Computed values

A two-dimensional structure of InBiSb4Se6Te3 (in-plane εxx = εyy = +4.8%) was studied in r²SCAN+D4 (remark: doubtful), where its conduction band minimum below the vacuum level equals 5.00 eV.
Within HSE06@PBE, a two-dimensional structure of NbOBrI (in-plane εxx = εyy = +1.5%) is found to have a conduction band minimum below the vacuum level of 3.68 eV.
Within DFT (PBEsol), a sheet of WS2 (+0.8% uniaxial strain in its plane, at right angles to a shortest lattice vector) is found to have a conduction band minimum below the vacuum level of 3.86 eV.
Within revPBE+D3(BJ), a two-dimensional structure of antimony tritelluride (in-plane εxx = εyy = +1%) is found to have a conduction band minimum below the vacuum level of 4.09 eV.
Within r²SCAN+rVV10, a two-dimensional structure of GaTeCl is found to have a conduction band minimum below the vacuum level of 4.11 eV.
A two-dimensional structure of arsenic(III) selenide (in-plane εxx = εyy = +0.8%) was studied in HSE06@PBE, where its conduction band minimum below the vacuum level equals 3.47 eV.
A two-dimensional structure of cadmium(II) chloride was studied in PBE+U, where its conduction band minimum below the vacuum level equals 4.18 eV.
Within HSE06@PBE, a two-dimensional structure of GST-124 (+1% in-plane uniaxial strain perpendicular to the shortest lattice vector) (remark: doubtful) is found to have a conduction band minimum below the vacuum level of 4.11 eV.
A sheet of TeI (-1.5% biaxial strain in its plane) was studied in DFT (r2SCAN), where its conduction band minimum below the vacuum level equals 4.50 eV.
A two-dimensional structure of silver monofluoride was studied in DFT (r2SCAN), where its conduction band minimum below the vacuum level equals 5.38 eV.
Within SCAN, a two-dimensional structure of WAsBr (remark: doubtful) is found to have a conduction band minimum below the vacuum level of 5.07 eV.
A two-dimensional structure of CoPS4 was studied in r²SCAN+rVV10, where its conduction band minimum below the vacuum level equals 4.90 eV.
A sheet of ScSbTe3 was studied in DFT (PBEsol), where its conduction band minimum below the vacuum level equals 4.87 eV.
A two-dimensional structure of diarsenic trisulfide was studied in HSE06@PBE, where its conduction band minimum below the vacuum level equals 3.06 eV.
Within DFT-LDA, a two-dimensional structure of germanium monoselenide (uniaxially strained by +3% along a shortest lattice vector) (remark: doubtful: the k-points may have missed a band edge, or a crossing of bands) is found to have a conduction band minimum below the vacuum level of 3.78 eV.
Within DFT (r2SCAN), a sheet of Zr3SSe3Te2 is found to have a conduction band minimum below the vacuum level of 4.92 eV.
A two-dimensional structure of PbSb2Te4 was studied in DFT (PBEsol), where its conduction band minimum below the vacuum level equals 4.34 eV.
Within DFT (PBE), a two-dimensional structure of gallium monosulfide (in the unit cell of GaSe) is found to have a conduction band minimum below the vacuum level of 4.74 eV.
A sheet of LaYGeI2 was studied in DFT (r2SCAN) (remark: doubtful), where its conduction band minimum below the vacuum level equals 4.45 eV.
A two-dimensional structure of BiSbSe3 (in-plane εxx = εyy = +0.75%) was studied in DFT-LDA, where its conduction band minimum below the vacuum level equals 5.34 eV.
A sheet of ScSb3SeTe5 was studied in DFT (PBE) (remark: doubtful), where its conduction band minimum below the vacuum level equals 4.46 eV.
Within DFT-LDA, a two-dimensional structure of ordered Sb2Se1.5Te1.5 is found to have a conduction band minimum below the vacuum level of 4.87 eV.
A two-dimensional structure of GeBi2Te4 was studied in DFT (r2SCAN) (remark: doubtful), where its conduction band minimum below the vacuum level equals 4.18 eV.
A two-dimensional structure of molybdenum(IV) sulfide was studied in PW91, where its conduction band minimum below the vacuum level equals 4.40 eV.